bilayer of GaSe-type Ga2SSe (S-Ga-Ga-Se from the bottom) on SnS2 in AbC CbbC stacking, stacking notation starts at the bottom, capitals mark anions, common in-plane lattice imposed on the layers by DFT-LDA (remark: not checked against measurements) => energy relative to AbC AccA stacking 63.05 meV per unit cell, spacing of the atomic planes bounding the van der Waals gap 3.658 angstrom, electrostatic potential step Δφ across the slab (vacuum above minus below) 254.9 mV